DFT results

- Hg2TeSe in P-4m2: r2SCAN+rVV10 partial DOS of Hg 5d states at E_F per eV and Hg atom 0.001, partial DOS of Te 5s states at E_F per eV and Te atom 0.00, partial DOS of Te 5p states at E_F per eV and Te atom 0.015, partial DOS of Se 4p states at E_F per eV and Se atom 0.010